Calculated properties

crystal, functional, remark, thermochemical reaction threshold ΔE(0 K) [eV]
gas-phase EI fragmentation pathway WOBr₃ + e⁻ → WOBr₂ + Br⁺ + 2e⁻, PBE0-D3(BJ)//ωB97X-D3(BJ), not checked against measurements; a ground state's spin is unsure, 14.96
gas-phase negative ion formation via e⁻ + TaCl₂Br₂ → TaCl₂Br⁻ + Br, r2SCAN-D4//ωB97X-D3(BJ), not checked against measurements, 2.44
the gas-phase dissociative electron attachment e⁻ + BOCl → BO + Cl⁻, B2GP-PLYP-D3(BJ)//ωB97X-D3(BJ), not checked against measurements, 1.59
electron-impact fragmentation of OsOCl gas into the cation OsCl⁺ and the atomic anion O⁻, r2SCAN-D4//ωB97X-D3(BJ), not checked against measurements, 13.44
gas-phase dissociative electron attachment e⁻ + TiCl3(OtBu) → TiCl3 + OtBu⁻, PBE0-D3(BJ)//ωB97X-D3(BJ), not checked against measurements, 2.43
electron-impact fragmentation of ZrOBr gas into the cation ZrO⁺ and the atomic anion Br⁻, r2SCAN-D4//ωB97X-D3(BJ), not checked against measurements, 7.78
gas-phase dissociative electron attachment e⁻ + LaMe3 → LaMe2 + CH3⁻, CCSD(T)//ωB97X-D3(BJ), not checked against measurements, 2.65
the gas-phase dissociative electron attachment e⁻ + SnMe2Et → SnMeEt + CH3⁻, PBE0-D3(BJ)//ωB97X-D3(BJ), not checked against measurements, 1.77
the gas-phase dissociative electron attachment e⁻ + VO(NH2)2 → VO(NH2) + NH2⁻, r2SCAN-D4//ωB97X-D3(BJ), not checked against measurements, 3.76
gas-phase dissociative ionization e⁻ + SnH(OMe) → Sn(OMe)⁺ + H + 2 e⁻, CCSD(T)//ωB97X-D3(BJ), not checked against measurements, 9.10
RhCl + Br⁻ channel of DEA to gaseous RhClBr, PBE0-D3(BJ)//ωB97X-D3(BJ), not checked against measurements, -0.54
electron-impact fragmentation of MoCl(CO) gas into the cation Mo(CO)⁺ and the atomic anion Cl⁻, ωB97M-V//ωB97X-D3(BJ), not checked against measurements, 7.44